DFT-LDA gives MgZnHgCl6 in Cm (remark: doubtful: it includes the strain energy of another functional's geometry) an energy of mixing from MgHg2Cl6 and MgZn2Cl6 in the C2/m structure of 8.469 meV/atom.